[HSE12s] (10-10)-oriented IrSc6As2 surface (space group No. 189), thickness t = 12.6 Å: work function = 3.02 eV
[GGA-PBEsol] Al4Ga3Ba (space group No. 123), Ca-on-Ba substitution (CaBa), substitution level 1/4: density of states N(E) averaged over approximately E_F ± 0.4 eV = 0.273 states/eV per atom
[rev-vdW-DF2] Pd2LaMgGe2, (10-10)-oriented film, thickness ≈ 8 Å, indices referred to the ordered cell, Ag substituted for the outermost Pd: work function = 4.47 eV
[HSE06 hybrid DFT] La26As13Te11Br2 (space group P1), close pair (remark: doubtful: it includes the strain energy of another functional's geometry): E_int of the pair (< 0 for attraction) = 0.052 eV
[BEEF-vdW] GaPdMg3 (space group No. 59) (remark: doubtful: it relaxed to a cell whose proportions differ from the given one's by over 8%): density of states N(E) averaged over approximately E_F ± 0.4 eV = 0.341 states/eV per atom
[vdW-DF3-opt1] (110)-oriented ZnFe4Hf5 surface (space group No. 123), thickness t = 8.8 Å: density of states N(E) averaged over approximately E_F ± 0.2 eV = 0.925 states/eV per atom
[HSE06+D3(BJ)] Ta7YSe4 (space group No. 44), well-separated dopants (remark: doubtful: it includes the strain energy of another functional's geometry): E_int of the pair (< 0 for attraction) = -2.976 eV
[HISS] (010)-oriented WZnO4 surface (space group No. 14), thickness t = 7.0 Å: VBM depth below vacuum = 9.09 eV